First-principles data

Q: What does GGA-PBEsol give for Nb2CoAl3 (#65)?
A: The DOS within ~0.2 eV of E_F is 0.668 states/eV per atom, the spin polarization near the Fermi level is -24.42 %, the largest on-site spin moment is 0.542 μB, the MCA energy (positive for easy-axis anisotropy) is 0.013 meV per atom, the magneto-crystalline anisotropy energy (MAE) per volume (positive values favour an easy axis) is 0.139 MJ/m³ and the orbital magnetic moment of the most magnetic element is 0.040 μB.